Computed values

With RPA, on RPBE's structures, we obtain for a (10-10)-oriented CoPdSb₂ surface in #164 a ΔE_ads of CO at the RPA level of -1.09 eV.
Calculations on a (100)-oriented FeSi-type SbZr surface with RPA, on RPBE's structures yield a ΔE_ads of CO at the RPA level of -1.04 eV.